MgF2(101) with a Nb6C5(021) overlayer | r²SCAN+rVV10 (remark: this method failed a lab check: work of separation) | ideal work of separation: 1.19 J m-2
P-6m2 ZrTe(10-10) on Cc Ga2S3(010) | r²SCAN+rVV10 (remark: this method failed a lab check: work of separation) | ideal work of separation: 0.231 J m-2
P63/mmc GaSe(0001) on I-42d ZnCN2(110) | r²SCAN+rVV10 | ideal work of separation: 0.269 J m-2 | shortest interatomic distance across the interface: 3.14 Å | potential step due to the interface dipole: -0.318 eV
P63/mmc Ti(10-11) on Fm-3m ScSe(100) | r²SCAN+rVV10 | ideal work of separation: 2.30 J m-2 | shortest interatomic distance across the interface: 2.59 Å | work function of Ti minus that of ScSe: 1.17 eV
F-43m LiAlSi(110) on R-3m RbHoSe2(10-14) | r²SCAN+rVV10 | ideal work of separation: 0.699 J m-2 | shortest interatomic distance across the interface: 2.47 Å | potential step due to the interface dipole: 0.880 eV
TiN(100) with an AlB2-type YSi2(10-11) overlayer, fit 2 | r²SCAN+rVV10 | ideal work of separation: 1.06 J m-2 | shortest interatomic distance across the interface: 1.89 Å | work function of YSi2 minus that of TiN: 1.32 eV
AlN(10-10) with a ScSi(001) overlayer | r²SCAN+rVV10 (remark: this method failed a lab check: work of separation) | ideal work of separation: 1.70 J m-2
Pbcn Mo2C(101) on P42/nmc ZrO2(101) | r²SCAN+rVV10 (remark: this method failed a lab check: work of separation) | ideal work of separation: 1.90 J m-2
hexagonal MoS2(0001) with a MnPt(101) overlayer | r²SCAN+rVV10 (remark: this method failed a lab check: work of separation) | ideal work of separation: 0.966 J m-2
MnTiO3(0001) with a VRh3(111) overlayer | r²SCAN+rVV10 (remark: this method failed a lab check: work of separation) | ideal work of separation: 1.71 J m-2
Ge(111) with a TlI(111) overlayer, fit 4 | r²SCAN+rVV10 | ideal work of separation: 0.732 J m-2 | shortest interatomic distance across the interface: 2.70 Å | potential step due to the interface dipole: -0.460 eV
RuAl2(101) with a tetragonal ZrO2(001) overlayer | r²SCAN+rVV10 | ideal work of separation: 1.46 J m-2 | shortest interatomic distance across the interface: 1.82 Å | potential step due to the interface dipole: -0.510 eV
Pd3P2S8(0001) with an Ag(111) overlayer | r²SCAN+rVV10 (remark: this method failed a lab check: work of separation) | ideal work of separation: 0.238 J m-2
Cu2CdSiTe4(001) with a FeGa3(001) overlayer | r²SCAN+rVV10 | ideal work of separation: 1.06 J m-2 | shortest interatomic distance across the interface: 2.44 Å | potential step due to the interface dipole: 0.250 eV
Ga2Te5(121) with a V2AlC(0001) overlayer | r²SCAN+rVV10 (remark: this method failed a lab check: work of separation) | ideal work of separation: 3.20 J m-2
Bi2O2Se(103) with a SiGe(110) overlayer | r²SCAN+rVV10 | ideal work of separation: 1.40 J m-2 | shortest interatomic distance across the interface: 1.70 Å | potential step due to the interface dipole: 0.834 eV